Computed values

With r²SCAN, we obtain for Mn₄ZnC₂P (P6̄m2) a calculated band gap Eg of 0.00 eV. Calculations on CaLa5Au6 (Immm) with r²SCAN yield a calculated band gap Eg of 0.00 eV. Calculations on Al2TeSe2 (I41md) with HSE06 yield a calculated band gap Eg of 3.29 eV. Calculations on Rb(O₂)₃ (C2/c) with HSE06 yield a calculated band gap Eg of 0.49 eV. Calculations on Zr3TiZn2 (P4/mmm) with r²SCAN yield a calculated band gap Eg of 0.00 eV. With r²SCAN, we obtain for silver aluminum oxide (R3m) a calculated band gap Eg of 1.57 eV. In the lab, AgAlO2 (orthorhombic β, Pna21) shows a band gap of 2.95 eV. With HSE06, we obtain for iridium(III) selenide (R3̄c) a calculated band gap Eg of 1.15 eV. Calculations on Ba₅GaSi₂ (I4/mcm) with r²SCAN yield a calculated band gap Eg of 0.00 eV.